Q: What does r2SCAN+rVV10 and r2SCAN give for BaZnOTe [P63mc] (remark: signs depend on the cell's orientation)?
A: The piezoelectric strain coefficient (d15) is -5.7 pC/N, the piezoelectric strain coefficient (d31) is -3.1 pC/N and the piezoelectric strain coefficient (d33) is 8.0 pC/N.

Q: What does r2SCAN+U and HSE06 give for VTiSc2O6 [R3, rhombohedral] (remark: signs depend on the cell's orientation)?
A: The piezoelectric strain coefficient (d11) is -0.1 pC/N, the piezoelectric strain coefficient (d14) is 2.3 pC/N, the piezoelectric strain coefficient (d15) is 1.0 pC/N, the piezoelectric strain coefficient (d22) is 0.3 pC/N, the piezoelectric strain coefficient (d31) is -0.6 pC/N and the piezoelectric strain coefficient (d33) is 4.8 pC/N.

Task: estimate the r²SCAN result for ordered MgSe0.5S0.5 [I-42d, tetragonal] (remark: signs depend on the cell's orientation).
Answer: piezoelectric strain coefficient (d14) -9.1 pC/N and piezoelectric strain coefficient (d36) -9.0 pC/N

Q: What does r²SCAN give for Ga2YLaO6 [Pmc2_1, orthorhombic] (remark: signs depend on the cell's orientation)?
A: The piezoelectric strain coefficient (d15) is -1.0 pC/N, the piezoelectric strain coefficient (d24) is -0.5 pC/N, the piezoelectric strain coefficient (d31) is -0.6 pC/N, the piezoelectric strain coefficient (d32) is 1.5 pC/N and the piezoelectric strain coefficient (d33) is -1.3 pC/N.

Q: What does r²SCAN give for Ca4O(PO4)2 [P21] (remark: signs depend on the cell's orientation)?
A: The piezoelectric strain coefficient (d34) is -1.6 pC/N and the piezoelectric strain coefficient (d36) is 1.1 pC/N.

Q: What does r2SCAN+U and HSE06 give for Mn6OF11 [Cm] (remark: signs depend on the cell's orientation)?
A: The piezoelectric strain coefficient (d31) is -0.9 pC/N, the piezoelectric strain coefficient (d32) is -1.7 pC/N, the piezoelectric strain coefficient (d33) is 4.2 pC/N and the piezoelectric strain coefficient (d35) is 2.3 pC/N.

Q: What does r2SCAN+rVV10 and r2SCAN give for BaSrMgAs2 [Cmc21] (remark: signs depend on the cell's orientation)?
A: The piezoelectric strain coefficient (d15) is -1.3 pC/N, the piezoelectric strain coefficient (d24) is -21.3 pC/N, the piezoelectric strain coefficient (d31) is -0.3 pC/N, the piezoelectric strain coefficient (d32) is -9.1 pC/N and the piezoelectric strain coefficient (d33) is 7.6 pC/N.

Q: What does r²SCAN give for Ti11Ba4O26 [P1, triclinic] (remark: signs depend on the cell's orientation)?
A: The piezoelectric strain coefficient (d11) is 1.3 pC/N, the piezoelectric strain coefficient (d12) is 0.9 pC/N, the piezoelectric strain coefficient (d13) is -0.2 pC/N, the piezoelectric strain coefficient (d14) is -1.1 pC/N, the piezoelectric strain coefficient (d15) is -1.6 pC/N and the piezoelectric strain coefficient (d16) is -10.7 pC/N.

Task: estimate the r²SCAN result for BeTe [F-43m] (remark: signs depend on the cell's orientation).
Answer: piezoelectric strain coefficient (d14) -4.8 pC/N

Q: What does r²SCAN give for AlGaO3 [R32, rhombohedral] (remark: signs depend on the cell's orientation)?
A: The piezoelectric strain coefficient (d11) is -1.0 pC/N and the piezoelectric strain coefficient (d14) is 0.4 pC/N.

Q: What does r²SCAN give for ordered Cu2Cd0.5Zn0.5SnS4 [P-42m, tetragonal] (remark: signs depend on the cell's orientation)?
A: The piezoelectric strain coefficient (d14) is 7.1 pC/N and the piezoelectric strain coefficient (d36) is 3.1 pC/N.

Q: What does r²SCAN give for CsH2PO4 [P21] (remark: signs depend on the cell's orientation)?
A: The piezoelectric strain coefficient (d34) is -7.0 pC/N and the piezoelectric strain coefficient (d36) is -2.1 pC/N.

Q: What does r²SCAN give for Mg2Si2As3P [C2] (remark: signs depend on the cell's orientation)?
A: The piezoelectric strain coefficient (d14) is 3.8 pC/N, the piezoelectric strain coefficient (d16) is -3.7 pC/N, the piezoelectric strain coefficient (d21) is -1.0 pC/N, the piezoelectric strain coefficient (d22) is -0.1 pC/N, the piezoelectric strain coefficient (d23) is 1.2 pC/N and the piezoelectric strain coefficient (d25) is 0.6 pC/N.

Q: What does r²SCAN give for ZnInF4 [P1] (remark: signs depend on the cell's orientation)?
A: The piezoelectric strain coefficient (d11) is -5.2 pC/N, the piezoelectric strain coefficient (d12) is 0.4 pC/N, the piezoelectric strain coefficient (d13) is -1.2 pC/N, the piezoelectric strain coefficient (d14) is 7.2 pC/N, the piezoelectric strain coefficient (d15) is -9.6 pC/N and the piezoelectric strain coefficient (d16) is -13.5 pC/N.

Q: What does r2SCAN+rVV10 and r2SCAN give for GaIn4AgSe8 [P-42m, tetragonal] (remark: signs depend on the cell's orientation)?
A: The piezoelectric strain coefficient (d14) is -12.2 pC/N and the piezoelectric strain coefficient (d36) is -11.5 pC/N.

Q: What does r2SCAN+rVV10 and r2SCAN give for ordered Cd0.5Zn0.5Te0.5Se0.5 [R3m, rhombohedral] (remark: signs depend on the cell's orientation)?
A: The piezoelectric strain coefficient (d15) is 2.9 pC/N, the piezoelectric strain coefficient (d22) is 1.1 pC/N, the piezoelectric strain coefficient (d31) is 1.1 pC/N and the piezoelectric strain coefficient (d33) is -2.2 pC/N.

Q: What does r2SCAN and HSE06 give for BaCuPO4F [P2_12_12_1, orthorhombic] (remark: signs depend on the cell's orientation)?
A: The piezoelectric strain coefficient (d14) is 1.2 pC/N, the piezoelectric strain coefficient (d25) is 3.4 pC/N and the piezoelectric strain coefficient (d36) is -3.0 pC/N.

Task: estimate the r²SCAN result for Tl3AsO4 [P6_3, hexagonal] (remark: signs depend on the cell's orientation).
Answer: piezoelectric strain coefficient (d14) -1.5 pC/N, piezoelectric strain coefficient (d15) -0.4 pC/N, piezoelectric strain coefficient (d31) 3.7 pC/N and piezoelectric strain coefficient (d33) -20.2 pC/N

Task: estimate the r2SCAN+rVV10 and r2SCAN result for SnCuLa3Se7 [P6_3, hexagonal] (remark: signs depend on the cell's orientation).
Answer: piezoelectric strain coefficient (d14) -0.6 pC/N, piezoelectric strain coefficient (d15) -5.6 pC/N, piezoelectric strain coefficient (d31) -13.8 pC/N and piezoelectric strain coefficient (d33) 31.4 pC/N

Task: estimate the r²SCAN result for ABW-type LiZnPO4·H2O (remark: signs depend on the cell's orientation).
Answer: piezoelectric strain coefficient (d15) -4.5 pC/N, piezoelectric strain coefficient (d24) -3.7 pC/N, piezoelectric strain coefficient (d31) -2.1 pC/N, piezoelectric strain coefficient (d32) 0.0 pC/N and piezoelectric strain coefficient (d33) 6.6 pC/N

Q: What does r2SCAN and HSE06 give for CuGd3GeS7 [P6_3, hexagonal] (remark: signs depend on the cell's orientation)?
A: The piezoelectric strain coefficient (d14) is 1.7 pC/N, the piezoelectric strain coefficient (d15) is 6.1 pC/N, the piezoelectric strain coefficient (d31) is 16.7 pC/N and the piezoelectric strain coefficient (d33) is -44.9 pC/N.

Task: estimate the r2SCAN+rVV10 and r2SCAN result for ordered Cd0.75Zn0.25Se [P-43m, cubic] (remark: signs depend on the cell's orientation).
Answer: piezoelectric strain coefficient (d14) 7.5 pC/N

Q: What does r2SCAN and HSE06 give for Gd3Y13O24 [P1] (remark: signs depend on the cell's orientation)?
A: The piezoelectric strain coefficient (d21) is 0.0 pC/N, the piezoelectric strain coefficient (d22) is 0.1 pC/N, the piezoelectric strain coefficient (d23) is 0.0 pC/N, the piezoelectric strain coefficient (d24) is -0.1 pC/N, the piezoelectric strain coefficient (d25) is 0.0 pC/N and the piezoelectric strain coefficient (d26) is 0.0 pC/N.

Task: estimate the PBEsol+U result for V4CrMnO12 [P1, triclinic] (remark: signs depend on the cell's orientation).
Answer: piezoelectric strain coefficient (d21) -5.9 pC/N, piezoelectric strain coefficient (d22) 0.3 pC/N, piezoelectric strain coefficient (d23) 3.2 pC/N, piezoelectric strain coefficient (d24) 6.2 pC/N, piezoelectric strain coefficient (d25) -1.8 pC/N and piezoelectric strain coefficient (d26) 3.7 pC/N